First-principles data

Q: What does r²SCAN+SOC give for the (11-20) surface of TaW3N4 (P-6m2) (7.2 Å film)?
A: The vacuum work function is 4.57 eV.

Task: estimate the MACE-MPA-0 (machine-learned potential) result for H substituting for O (H_{O}) in antiperovskite Ba3SnO (1 in 8).
Answer: substitution energy E_sub 4.79 eV

Q: What does DFT-PBEsol give for the MgSc3Fe2(110) surface (P4/mmm) (8.8 Å film)?
A: The magnetization M is 0.33 Bohr magnetons per atom.

Q: What does DFT-HSE06 give for the Ti4RuAg(110) surface (P4/mmm) (6.4 Å film)?
A: The computed band gap Eg is 0.00 eV.

Task: estimate the DFT-r2SCAN result for the (110) surface of LaYAgZn (P4mm) (7.7 Å film).
Answer: ⟨dNN⟩ 3.053 Å, slab thickness between the outermost nuclei 5.252 Å and minimum atomic pair distance r_min 2.951 Å

Task: estimate the DFT-PBEsol result for the (100) surface of β-PtO2 (Pnnm) (11.2 Å film).
Answer: specific surface energy 1.72 J m⁻²

Q: What does HISS give for Mg substituting for Ag (Mg_{Ag}) in Au2Ag (Fddd) (1 in 8)?
A: The electronic density of states near the Fermi level (within about 0.4 eV) is 0.235 states/eV per atom.

Task: estimate the DFT-HSE06 result for NiAgCu4Al2 (R3m).
Answer: electronic density of states near the Fermi level (within about 0.2 eV) 0.231 states/eV per atom

Q: What does HSE03 give for the (10-10) surface of Mg3La3AuIn2 (P-62m) (13.3 Å film)?
A: The electronic density of states near the Fermi level (within about 0.2 eV) is 0.926 states/eV per atom.

Q: What does DFT-r2SCAN give for a neutral Rh-on-Zn antisite in MgHf2Rh4Zn (R-3m) (32-atom cell, from the pure elements)?
A: The defect formation energy is 1.55 eV.

Q: What does HSE03 give for the (100) surface of Li2BaAs2 (I4/mmm) (6.7 Å film)?
A: The computed band gap Eg is 0.42 eV.

Q: What does SevenNet-0 (machine-learned potential) give for the neutral In self-interstitial (In_{i}) in YIn3Te4 (R-3m) (32-atom cell, from the pure elements)?
A: The defect formation energy is 0.56 eV.

Q: What does mBEEF give for the neutral Cr self-interstitial (Cr_{i}) in CrAlSe3 (Cmc2_1) (30-atom cell, from the pure elements) (remark: doubtful: it includes the strain energy of another functional's geometry)?
A: The defect formation energy is 0.92 eV.

Task: estimate the DFT-PBEsol result for Br substituting for S (Br_{S}) in MgZnS2 (P-4m2) (under +1.5% of biaxial strain in the (001) plane, 1 in 16).
Answer: unit-cell edge length a 3.940 Å, unit-cell edge length c 5.532 Å, ⟨dNN⟩ (dopant site, 4-fold coordination) 2.725 Å and relative change in volume per atom 2.002 %

Task: estimate the DFT-PBEsol result for Ge5Si4C (R3m).
Answer: stiffness matrix element C33 203.5 GPa, stiffness matrix element C44 51.86 GPa, isotropic Poisson ratio (VRH) 0.249, HV (empirical estimate) 7.952 GPa, vL (polycrystal) 6.132 km/s and transverse elastic wave velocity in the polycrystal 3.547 km/s

Task: estimate the DFT-r2SCAN result for the TaRh(100) surface (Pmma) (13.6 Å film).
Answer: ⟨dNN⟩ 2.665 Å, slab thickness between the outermost nuclei 11.53 Å and minimum atomic pair distance r_min 2.623 Å

Q: What does revTPSS give for S substituting for Te (S_{Te}) (site 1 of 3) in a sheet of WMoSeTe3 (1 in 18) (remark: doubtful)?
A: The valence band maximum below the vacuum level is 5.10 eV.

Task: estimate the PET-OMAD-S (machine-learned potential) result for α-WO3 (P4/nmm).
Answer: B0 173 GPa
In experiments on WO3 (P21/c), the bulk modulus is 27 GPa.

Task: estimate the DFT-HSE06 result for As substituting for Sb in SrBeSbH (P3m1) (1 in 9) (remark: doubtful: it includes the strain energy of another functional's geometry).
Answer: substitution energy E_sub -0.33 eV

Task: estimate the DFT-r2SCAN result for Au substituting for Pt in Sr3Pt (P312) (1 in 6).
Answer: unit-cell edge length a 7.473 Å, unit-cell edge length c 7.119 Å, ⟨dNN⟩ (dopant site, 6-fold coordination) 3.114 Å and relative change in volume per atom 1.270 %

Q: What does PBEsol+SOC give for the neutral H interstitial (H_{i}) in BaZrSiO5 (C2/c) (32-atom cell)?
A: The total spin moment per cell is 1 Bohr magnetons and the maximum absolute m_orb over all atomic sites is 0.000 Bohr magnetons.

Task: estimate the r²SCAN+SOC result for the neutral Kr interstitial (Kr_{i}) in Zr2S (P6_3/mmc) (24-atom cell, S-rich) (remark: doubtful: it includes the strain energy of another functional's geometry).
Answer: defect formation energy 7.72 eV

Q: What does r²SCAN+D4 give for the NaAgF2(100) surface (C2/m) (13.6 Å film)?
A: The specific surface energy is 0.33 J m⁻².

Q: What does DFT-HSE06 give for the Au3Cu(11-20) surface (R-3m) (7.1 Å film)?
A: The electronic density of states near the Fermi level (within about 0.2 eV) is 0.228 states/eV per atom.

Q: What does vdW-DF-C09 give for the CaCrO3(001) surface (Pnma) (10.5 Å film) (remark: not the ground state)?
A: The vacuum work function is 4.58 eV.

Task: estimate the DFT-PBEsol result for P substituting for As (P_{As}) in LaPtAs (P6_3/mmc) (1 in 12).
Answer: substitution energy E_sub -0.33 eV

Task: estimate the DFT-HSE06 result for the (010) surface of Cd5SSeTe3 (Cm) (4.4 Å film).
Answer: ⟨dNN⟩ 2.613 Å, slab thickness between the outermost nuclei 3.224 Å and minimum atomic pair distance r_min 2.460 Å

Task: estimate the DFT-HSE06 result for the CuGeAsS(11-20) surface (R3m) (7.6 Å film).
Answer: CBM depth below vacuum 4.52 eV

Q: What does MACE-MPA-0 (machine-learned potential) give for Fe2Co2Ni (R3m)?
A: The min. optical phonon freq. at Γ (imag. as negative) is 58.26 cm⁻¹.

Task: estimate the HSE06+D3(BJ) result for S (P3_221).
Answer: computed band gap Eg 3.11 eV
Experimentally, S (orthorhombic, Fddd) has a band gap of 2.6 eV.

Q: What does HSE03 give for a neutral Se-on-Na antisite in Na2BaSiSe4 (I-42m) (32-atom cell)?
A: The computed max. energy gap near EF is 1.083 eV, the computed gap between the highest occupied and lowest unoccupied levels is 0.000 eV, the total spin moment per cell is 1 Bohr magnetons and the maximum spin magnetic moment on a single atom is 0.540 Bohr magnetons.

Task: estimate the DFT (LDA) result for the Ba3LaO4(110) surface (Pmn2_1) (11.5 Å film) (remark: doubtful: it includes the strain energy of another functional's geometry).
Answer: specific surface energy 0.37 J m⁻²